1. otherwise bare InN(112̄0), reaction OH* → O* + H* (decomposition of an adsorbed fragment; the group's H moves to a surface N atom that is three or more bonds from its site, and its O atom bonds to a surface In atom that is two bonds from its site) at two bonded surface atoms (In-OH and N-H), surface cell area 1.40 nm²: r2SCAN+rVV10 (remark: the reference surface relaxed to a lower form) new H-N bond length in the product 1.03 angstrom, new O-In bond length in the product 2.13 angstrom